Computed values

formula  case  method  remark  binding energy against the free atom (positive if bound) [eV]
Ru/H/Si(100)-(2×1) (single Ru adatom, one H per dimer atom)  reacted surface configurations included  r2SCAN+rVV10  this method missed its lab check; an atom lies within the surface; it reacts with the surface, and a lower structure may well be missing  4.53